r2SCAN+SOC predicts that TaNbSi3C5 (P3m1) (at 4.5 GPa) (remark: doubtful: the average over energy may be far from the value at the Fermi level itself, and can even change the other way) has a density of states within about 0.2 eV of the Fermi energy of 0.311 states/eV per atom.